RPBE//rev-vdW-DF2 gives SiBr2I_ads → SiBr2_ads + I_ads on silicon-terminated tetragonal MoSi2(112) (remark: not checked against measurements) a reaction energy (each species adsorbed separately) of -0.30 eV.

r2SCAN meta-GGA predicts that the (11-22)[1-100] symmetric tilt grain boundary in hcp Hf (remark: not checked against measurements) has a work of cleaving the perfect crystal on the boundary's planes of 4.30 J/m².